DFT results

With ωB97X-D3(BJ), we obtain for gaseous Me2S⁺ (doublet, cation of: dimethyl sulfide) a ZPVE of 2.038 eV.
With ωB97X-D3(BJ), we obtain for gaseous Mo(CO)2(NH3)⁻ (doublet, anion of: amminedicarbonylmolybdenum) a ZPVE of 1.489 eV.
With ωB97X-D3(BJ), we obtain for gaseous Nb(NtBu)⁻ (triplet, anion of: (tert-butylimido)niobium) a ZPVE of 3.422 eV.
With ωB97X-D3(BJ), we obtain for gaseous MoClBr2⁻ (quintet, anion of: dibromochloromolybdenum) a ZPVE of 0.060 eV.
Calculations on gaseous BMe(NH2)2 (name: diamino(methyl)borane) with ωB97X-D3(BJ) yield a ZPVE of 2.587 eV.
With ωB97X-D3(BJ), we obtain for gaseous RuI(CO)4⁺ (singlet, cation of: tetracarbonyliodoruthenium) a ZPVE of 0.960 eV.
Calculations on gaseous ZnCl(NEt2)⁺ (doublet, cation of: chloro(diethylamido)zinc) with ωB97X-D3(BJ) yield a ZPVE of 3.777 eV.
Calculations on gaseous BH3(PMe3)⁺ (doublet, cation of: trihydrido(trimethylphosphine)boron) with ωB97X-D3(BJ) yield a ZPVE of 3.882 eV.
With ωB97X-D3(BJ), we obtain for gaseous CrOBr2 (name: dibromooxochromium) a ZPVE of 0.140 eV.
Calculations on gaseous CFClBr⁺ (singlet, cation of: bromochlorofluoromethyl radical) with ωB97X-D3(BJ) yield a ZPVE of 0.269 eV.
Calculations on gaseous WO2F⁺ (singlet, cation of: fluorodioxotungsten) with ωB97X-D3(BJ) yield a ZPVE of 0.242 eV.
Calculations on gaseous AlMe2(iBu)⁺ (doublet, cation of: isobutyldimethylaluminium) with ωB97X-D3(BJ) yield a ZPVE of 5.232 eV.
With ωB97X-D3(BJ), we obtain for gaseous SnCl2(NMe3) (name: dichloro(trimethylamine)tin) a ZPVE of 3.437 eV.
With ωB97X-D3(BJ), we obtain for gaseous SnCl2(OMe2) (name: dichloro(dimethyl ether)tin) a ZPVE of 2.305 eV.
With ωB97X-D3(BJ), we obtain for gaseous MoF2(NH2)⁺ (triplet, cation of: amidodifluoromolybdenum) a ZPVE of 0.808 eV, a lowest harmonic wavenumber ν̃_min of 37 cm⁻¹ and a maximum harmonic vibrational wavenumber of 3545 cm⁻¹.
With ωB97X-D3(BJ), we obtain for gaseous SiPhCl2⁺ (singlet, cation of: dichloro(phenyl)silicon) a ZPVE of 2.629 eV.
Calculations on gaseous Rh(NH2)(chd) (name: amido(1,3-cyclohexadiene)rhodium) with ωB97X-D3(BJ) yield a ZPVE of 4.130 eV.
Calculations on gaseous Cl2O⁻ (doublet, much stretched, anion of: dichlorine monoxide) with ωB97X-D3(BJ) yield a ZPVE of 0.071 eV.
Calculations on gaseous AlH (name: aluminium monohydride) with ωB97X-D3(BJ) yield a ZPVE of 0.104 eV and a harmonic vibrational frequency of 1681 cm⁻¹.
Calculations on gaseous CH4⁺ (doublet, cation of: methane) with ωB97X-D3(BJ) yield a ZPVE of 1.019 eV, a lowest harmonic wavenumber ν̃_min of 154 cm⁻¹ and a maximum harmonic vibrational wavenumber of 3310 cm⁻¹.
With ωB97X-D3(BJ), we obtain for gaseous SnCl4 (name: tin tetrachloride) a ZPVE of 0.138 eV, a lowest harmonic wavenumber ν̃_min of 97 cm⁻¹ and a maximum harmonic vibrational wavenumber of 423 cm⁻¹.
With ωB97X-D3(BJ), we obtain for gaseous CuMe⁻ (doublet, anion of: methylcopper) a ZPVE of 0.909 eV, a lowest harmonic wavenumber ν̃_min of 468 cm⁻¹ and a maximum harmonic vibrational wavenumber of 3059 cm⁻¹.
With ωB97X-D3(BJ), we obtain for gaseous InPhCl2 (name: dichloro(phenyl)indium) a ZPVE of 2.545 eV.
Calculations on gaseous GeH3Ph⁺ (doublet, cation of: phenylgermane) with ωB97X-D3(BJ) yield a ZPVE of 3.064 eV.